Computed values

Calculations on tetragonal Ti₆Ga₂C (titanium gallium carbide) (No. 123) with PET-MAD-S 1.6 (machine-learned potential) yield an elastic constant C44 of 57.48 GPa, a Poisson's ratio (Hill average) of 0.312, a longitudinal speed of sound in a polycrystal of 5.998 km/s, a transverse speed of sound in a polycrystal of 3.137 km/s and an elastic Debye temperature of 422.9 K. With PET-OMAD-S (machine-learned potential), we obtain for CGe2Si2 (R3m) an elastic constant C44 of 44.23 GPa, a Poisson's ratio (Hill average) of 0.281, a Vickers hardness (empirical estimate) of 7.682 GPa, a longitudinal speed of sound in a polycrystal of 6.256 km/s, a transverse speed of sound in a polycrystal of 3.454 km/s and an elastic Debye temperature of 449.0 K.